Formula, Space group, System, Functional, Remark, Magnetization M [μB per atom]
Li2UBr6, P-31c, "ultrathin sheet, 2 monolayers", rVV10+SOC, not the ground state, 0.2